r2SCAN+rVV10 predicts that the band of the antisymmetric deformation of CH3 bonded to N (8 modes per cell) at the reacting site after the step O-SiMe3* + ZrCp(NMe2)3 → O-Zr(C5H5)(NMe2)2* + SiMe3(NMe2) (earlier: SiMe3(NMe2) binds at O-H and loses NMe2 as HNMe2) on α-cristobalite SiO2(101) slab bearing 4.9 single silanols (≡Si-OH) per square nanometer of surface (1.6 nm² cell) (remark: such values missed their lab check in r2SCAN+rVV10; the product may have lower forms) has an intensity-weighted mean harmonic frequency of 1483 1/cm and a harmonic vibrational frequency upon H-to-D isotopic substitution of 1064 1/cm.